DFT results

r2SCAN predicts that monoclinic Cu<sub>2</sub>MgSiTeSe<sub>3</sub> [Cm] has a computed direct band gap of 1.12 eV. HSE06 gives orthorhombic Ca<sub>3</sub>VO<sub>6</sub> [Cmc2<sub>1</sub>] a computed direct band gap of 2.48 eV.